Calculated properties

At the DFT-PBE level, PtMnAs (P-62m) (↑↓↑↓ spin stacking of (0001) planes) shows a density of 11.08 g/cm³ and a mean distance to the nearest neighbour of 2.524 Å. At the DFT (LDA) level, NbTa3Co8 (P3m1) shows a volume of 11.9 Å³/atom. According to hybrid DFT (HSE06), ZrSn3S3Se5 (Pm) (remark: doubtful: the step to a band edge, which was taken from another method's bands, may not hold here) has a theoretical smallest direct gap of 0.825 eV. According to PET-OMat-S (machine-learned potential), CrNbP8 (C2) has a volume of 16.2 Å³/atom. According to rigid-ion Morse (force field), TiGeO4 (Cmmm) has a volume of 9.9 Å³/atom. According to DFT-PBE, MgO (magnesium monoxide) (+1.2% isotropic strain within the (111) plane) has an energy relative to the unstrained cell of 2.959 meV/atom and a mean in-plane stress, positive in tension of 4.351 GPa. According to DFT-PBE, InNiCo2 (I4/mmm) (+1.2% isotropic strain within the (001) plane) has a volume of 13.3 Å³/atom. According to GFN1-xTB (tight binding), Ge5C3 (P-43m) (remark: without LO-TO splitting) has a highest zone-center phonon of 509 cm-1. According to DFT-PBEsol, K4PbTe3 (I4/mcm) has an electron effective mass of 0.13 m_e. At the EAM (force field) level, CuPdCoFe (Pmmm) (-3% isotropic strain within the (001) plane) shows an energy relative to the unstrained cell of 9.640 meV/atom and a mean in-plane stress, positive in tension of -4.516 GPa. According to MACE-MPA-0 (machine-learned potential), SnGe6Pb (Pm) ((100)-plane biaxial strain: +2%, cell clamped out of plane) has an energy relative to the unstrained cell of 7.730 meV/atom and a mean in-plane stress, positive in tension of 2.159 GPa. According to DFT-PBEsol, NbO2 (niobium(IV) oxide) (I41/a) (-2.4% uniaxial strain parallel to [001]) has an energy relative to the unstrained cell of 6.191 meV/atom and a uniaxial stress, positive in tension of -6.840 GPa. According to DFT (r2SCAN), CoMnSc (Imma) (remark: not the ground state) has a density of states within about 0.2 eV of the Fermi level of 0.797 states/eV per atom, a spin polarisation near the Fermi level of -22.26 % and a largest spin moment on one atom of 1.887 μB. At the PBE+U level, Ga2Eu3As4 (C2/c) shows a magnetic moment of 2.33 μB/atom. At the PBE+U level, Ni8CoGdSi2 (I41/amd) shows a volume of 12.3 Å³/atom. According to B3LYP, SnPbO2 (Pmma) has a theoretical band gap of 1.57 eV. According to DFT-PBE, SnHfW2S8 (C2/m) has a volume of 22.2 Å³/atom. At the DFT-PBE level, Sn2KCl5 (I4/mcm) (under an applied pressure of 1 GPa) shows a volume of 27.6 Å³/atom. According to PBE0@PBE, a free-standing 2D crystal of Ga3Te2Se (both in-plane lattice constants changed by +3%) has a theoretical band gap of 2.46 eV. According to DFT-PBEsol, TaAs2 (tantalum diarsenide) (C2/m) (-0.8% isotropic strain within the (010) plane) has an energy relative to the unstrained cell of 2.644 meV/atom and a mean in-plane stress, positive in tension of -2.874 GPa. According to MACE-MPA-0 (machine-learned potential), AgMo (Cmmm) (uniaxially strained by +2.4% along [100], zero transverse strain) (remark: without LO-TO splitting) has a highest zone-center phonon of 162 cm-1. According to DFT (r2SCAN), PbSnSi4Ge6 (Pm) (-3% isotropic strain within the (010) plane) has an energy relative to the unstrained cell of 23.55 meV/atom and a mean in-plane stress, positive in tension of -5.231 GPa. At the DFT-PBE level, TiCoLi2O4 (P1) (ordered Cm structure) shows a largest spin moment on one atom of 2.453 μB and an energy relative to the C2/m order of 12.08 meV/atom. At the DFT (LDA) level, Ti4V3N7 (C2/m) (-1% uniaxial strain along [100]) shows a volume of 8.7 Å³/atom.